| Crystal | Symmetry | Method | Frequency of the lowest Γ-point optical mode (negative values denote imaginary frequencies) [cm⁻¹] |
|---|---|---|---|
| barium metatantalate | C2/m | GGA-PBEsol | 79.24 |
| Ni5Co | P-6m2 | GGA-PBEsol | 72.70 |
| MgNb2Rh3 | P4/mmm | PET-OMAD-S (machine-learned potential) | 78.13 |
| Hf2Se3 | P21/m | PET-MAD-S 1.6 (machine-learned potential) | 63.56 |
| Rh2V3 | I4/mmm | GGA-PBEsol | 97.00 |
| AuPt2Ru | R-3m | PET-OMAD-S (machine-learned potential) | 54.11 |
| MgRb2HF3 | Immm | SevenNet-0 (machine-learned potential) | 71.51 |
| Ga2InPd8 | Immm | GGA-PBEsol | 82.30 |